compound, space group, system, method, result
monoclinic ZnSiO3, "C2/m, no. 12", "(0 0 1) surface, 16.6 Å thick film", PBEsol, valence band maximum below the vacuum level 7.66 eV
monoclinic Nb4As3N, "C2, no. 5", -, PBE, formation energy from the elements -0.50 eV/atom